Calculated properties

Compound & Space group & Functional & Remark & Highest Γ-point phonon frequency [1/cm] \\
\hline
HfSiSe₄ & No. 115 & SevenNet-0 (machine-learned potential) & without LO-TO splitting & 283 \\